Computed values

* O vacancy in the vicinity of the a-SiO₂/a-La₂O₃ interface, z = 2.2 Å into a-La₂O₃ (z = 0 at interface 2), bonding neighbors: 4 La: DFT (r2SCAN) (remark: one site in one model; shallow levels aren't counted; a lower structure may be missing) equilibrium trap charge state with EF at Ev of a-La₂O₃ 2 e, stable charge state at the CBM of amorphous La₂O₃ 0.00 e